r²SCAN run on stannite-type Cu2MnSnSe4, (110) facet, terminated by 0.5 Se (out of Cu2Se2), with MnSnSe2 beneath finished: work function φ = 5.42 eV
r²SCAN run on Hf2ZrN (space group Cmmm), (110) surface, ending in Zr over Hf finished: work function φ = 3.12 eV
r²SCAN run on cubic Ir3Sn7 (space group Im-3m), (100) facet, terminated by a half layer of Sn, with IrSn4 beneath finished: work function φ = 4.50 eV
r²SCAN run on orthorhombic WMoNiB2 (space group Imm2), (112) facet, B-terminated, with Mo beneath finished: work function φ = 4.97 eV
r²SCAN run on tetragonal La4ZnGa3 (space group I4/mmm), (114) facet, La4ZnGa3-terminated, with La4ZnGa3 beneath finished: work function φ = 3.20 eV
r²SCAN run on Mo5Ge3 (space group I4/mcm), (110) surface, ending in half a plane of Ge over 2 Mo finished: work function φ = 4.74 eV
r²SCAN+rVV10 run on cubic Ba3BiO (space group Pm-3m), (100) facet, Ba2O-terminated, with BaBi beneath finished: work function φ = 2.80 eV
r²SCAN run on orthorhombic CoPd2Te2 (space group Ibam), (110) facet, Pd-terminated, with Te beneath finished: work function φ = 4.56 eV
r²SCAN run on tetragonal Ta5Mn (space group P4/mmm), (001) facet, Ta-terminated, with Ta and Ta beneath finished: work function φ = 4.18 eV
r²SCAN run on cubic Ba2Ru3O9 (space group I23), (100) facet, terminated by a half layer of Ba, with a half layer of O, a half layer of O, a half layer of Ba and RuO3 beneath finished: work function φ = 3.02 eV
r²SCAN run on HoIn3 (space group Pm-3m), (111) surface, ending in HoIn3 over HoIn3 finished: work function φ = 4.03 eV
r²SCAN run on orthorhombic Y2IrPtIn4 (space group Amm2), (100) facet, In-terminated, with YPt beneath finished: work function φ = 4.06 eV
r²SCAN run on FeCu2Al7 (space group P4/mnc), (101) surface, ending in CuAl over Al finished: work function φ = 4.06 eV
r²SCAN run on Y4ZrN5 (space group I4/m), (001) surface, ending in Y4ZrN5 over Y4ZrN5 finished: work function φ = 1.80 eV
r²SCAN run on tetragonal BaOs2P2 (space group I4/mmm), (101) facet, P-terminated, with Os beneath finished: work function φ = 4.36 eV
r²SCAN run on FeSb2O6 (space group P42/mnm), (001) surface, ending in half a plane of FeO2 over SbO2 finished: work function φ = 5.48 eV